{"formula": "Si(110), with one F on each top Si atom", "case": "etch step (*Si)(*SiF)SiF2 + H2O(g) → (*Si)SiF2(OH) + *SiHF (H2O breaking the Si-Si chain bond; once the site has reacted with 1 F2), 1.25 nm² cell", "xc": "transition-state theory on RPBE//r2SCAN+rVV10", "remark": "r2SCAN+rVV10 missed its lab check on barriers", "log10(r/s⁻¹) for barrier crossing per vacant site from the gas at 1 Torr and 25 °C": -28.3, "log10(r/s⁻¹) for barrier crossing per vacant site from the gas at 1 Torr and 250 °C": -15.4, "log10(r/s⁻¹) for barrier crossing per vacant site from the gas at 1 Torr and 600 °C": -8.4}
{"formula": "gaseous GeOI2", "case": "name: diiodooxogermanium", "xc": "binary-encounter-Bethe (BEB) theory on G0W0 levels//ωB97X-D3(BJ)", "remark": "this method missed its lab check", "σ_max (total electron-impact ionization) [Å²]": 14.9}
{"formula": "sinoite (disilicon dinitride oxide)", "case": "Ag substitutional on Si", "xc": "HSE06", "remark": "a charge may not be stable; the carriers may be the host's own; a further charge may be stable", "lower limit of the stable charge states [e]": -5}
{"formula": "Zr substituting for one Si atom at a depth of 2.5 Å in Ni/Si-terminated NiSi(111)", "case": "b < a < c setting", "xc": "rev-vdW-DF2", "remark": "this method missed its lab check on pure metals; a whole plane shifted sideways, so it may depend on the slab's size", "substitution energy of Zr for Si relative to bulk Zr and bulk Si [eV]": 0.24, "solute segregation energy (zero at the corresponding site 4.9 Å deep, negative where this site is more stable) [eV]": -0.39}